the (0 1 0) CoNiGe$_{2}$ surface (space group Pmc2$_{1}$) (11.7 Å film) was studied in DFT-PBEsol, where its work function equals 4.5 eV.
The (001) surface of FeSi-type OsSi (space group P213) (9.5 Å film) was studied in revPBE, where its work function equals 4.7 eV.